First-principles data

Calculations on B1 HfC (001) (11.6 Å thick film) with DFT (PBE) yield a mean distance to the nearest neighbour of 2.280 Å, a distance between the film's outermost nuclei of 9.316 Å and a shortest distance between two atoms of 2.228 Å.